First-principles data

Task: estimate the LAK ΔSCF on r2SCAN geometries result for an O atom (neighbours Ga at 1.85 Å (which has 4 O), Ga at 1.99 Å (5 O), In at 2.23 Å (6 O), In at 2.47 Å (5 O); 3.33 Å from the defect) at an O vacancy (charge +2; the missing O was bonded to 2 Ga and 1 Zn; nearest metals Zn at 2.3 Å, Ga at 2.5 Å, Ga at 2.7 Å, In at 3.3 Å and Ga at 3.8 Å) in a-InGaZnO<sub>4</sub> (low density, 5.24 g/cc) (remark: not checked against measurements; a learned potential made the glass; includes a lasting rearrangement of the glass; without the cell's charged background, about 0.2 eV higher per unit of positive charge).
Answer: E<sub>B</sub>(O 1s) − ⟨E<sub>B</sub>(O 1s, defect-free film)⟩ 0.02 eV

Q: What does r2SCAN ΔSCF on HSE06 geometries give for an O atom (bonded to 2 Si at 1.60 to 1.63 Å with an angle of 135°; 3.4 Å from the defect's centre; 1.6 Å into the amorphous SiO2 from the interface) at a Ge dangling bond (backed by two Si and one Ge) (charge 0; spin moment 1 μB; 0.5 Å into the Si0.5Ge0.5 from the interface) in a stack of SiO<sub>2</sub> on unstrained Si<sub>0.5</sub>Ge<sub>0.5</sub>(001) (remark: atoms' shifts narrowly missed their lab check; one small model of the interface; the alloy is an ordered stand-in; the mean of any spin-split line)?
A: The O 1s core-level shift relative to the same atom in the defect-free structure is -0.05 eV.

Task: estimate the PBEsol ΔSCF on HSE06 geometries result for an O atom (bonded to 2 Si at 1.61 to 1.63 Å with an angle of 121°; 5.8 Å into the amorphous SiO2 from the interface) in a stack of amorphous SiO<sub>2</sub> capped with amorphous Y<sub>2</sub>O<sub>3</sub> (remark: atoms' shifts narrowly missed their lab check; one small model of the interface; includes this model's interface dipole).
Answer: O 1s binding energy shift relative to the average inside the amorphous Y<sub>2</sub>O<sub>3</sub> 3.07 eV, ΔE<sub>B</sub>(O 1s, initial state) relative to the amorphous Y<sub>2</sub>O<sub>3</sub> interior mean 1.23 eV and final-state (relaxation) component of the O 1s chemical shift referenced to the mean peak position inside the amorphous Y<sub>2</sub>O<sub>3</sub> 1.84 eV

Task: estimate the PBEsol ΔSCF on HSE06 geometries result for an O atom (bonded to 2 Ga at 1.92 to 2.06 Å, 1 Zn at 1.98 Å and 1 In at 2.22 Å; 5.9 Å into the amorphous InGaZnO4 from the interface) in a stack of amorphous SiO2 on amorphous InGaZnO4 (model 2) (remark: atoms' shifts narrowly missed their lab check; one small model of the interface).
Answer: O 1s binding energy shift relative to the average inside the amorphous InGaZnO<sub>4</sub> 0.32 eV, ΔE<sub>B</sub>(O 1s, initial state) relative to the amorphous InGaZnO<sub>4</sub> interior mean 0.39 eV and final-state (relaxation) component of the O 1s chemical shift referenced to the mean peak position inside the amorphous InGaZnO<sub>4</sub> -0.07 eV